DFT results

Mg2Rh5ZnB2 in P4/mbm, magnesium–zinc anti-site defect pair, charge: 0 | r2SCAN meta-GGA | energy to exchange two nearby atoms: 1.07 eV
HfMn6Sn6 in P6/mmm, hafnium–tin anti-site defect pair, charge: 0 | r2SCAN meta-GGA | energy to exchange two nearby atoms: 1.28 eV
sulvanite Cu3VS4, copper–vanadium anti-site defect pair, charge: 0 | r2SCAN meta-GGA | energy to exchange two nearby atoms: 2.85 eV
Zr3Mn2Ga6 in Pmmn, gallium–manganese anti-site defect pair, charge: 0 | r2SCAN meta-GGA | energy to exchange two nearby atoms: 0.58 eV
ordered Ba1.5Ca0.5Sn in Ibam, barium–calcium anti-site defect pair, charge: 0 | r2SCAN meta-GGA | energy to exchange two nearby atoms: 0.21 eV
Sc3AlN in Pm-3m, aluminum–scandium anti-site defect pair, charge: 0 | r2SCAN meta-GGA | energy to exchange two nearby atoms: 4.80 eV
Nb5B6 in Cmmm, boron–niobium anti-site defect pair, charge: 0 | r2SCAN meta-GGA (remark: ends as another defect, in which an exchanged atom lies far from the site that it was given) | energy to exchange two nearby atoms: 8.56 eV
α-nickel molybdate, molybdenum–nickel anti-site defect pair, charge: 0 | r²SCAN+U | energy to exchange two nearby atoms: 5.43 eV